First-principles data

Cu₂Ta in Fd3̄m | r2SCAN | unit-cell parameter a: 6.869 Å | D_calc: 12.63 g/cc | mean nearest-neighbour (NN) spacing: 2.568 Å | minimum distance from Cu to its nearest neighbors: 2.429 Å | longest Cu bond length in the first coordination shell: 2.429 Å
PtS₆Ti₂ in P3̄m1 | rev-vdW-DF2 | formation energy from the elements: -1.13 eV/atom
Mg4SSe2Te in Aem2 | N12 | average volume per atom: 26.3 Å³/atom
stannite-type CdCu₂GeTe₄ | PBEsol | formation energy from the elements: -0.11 eV/atom